{"formula": "clean (110) facet of Mo", "case": "HfCl4 adsorbed on a full inhibitor layer of 3-hexyne (bound by hexyne → C6H9* + ½ H2; 3.3 per nm²), surface cell area 1.54 nm²", "xc": "r2SCAN+rVV10", "remark": "not checked against measurements", "E_ads of the molecule (negative = bound) [eV]": -0.52}